According to r²SCAN, the recoil ejection of Cl from the surface of Si(111), with one H on each top Si atom, then modified (added HCl: 3.5 per nm²) (kick along the outward normal to the Cl atom, which has 1 Cl-Si bond to the surface and is outermost, 1.15 nm² cell at 0 K) has an interatomic distance in the Cl–Si bond to the surface before momentum transfer of 2.04 Å and a q(Cl) of the kicked atom (Bader partitioning, before recoil) of -0.73 e.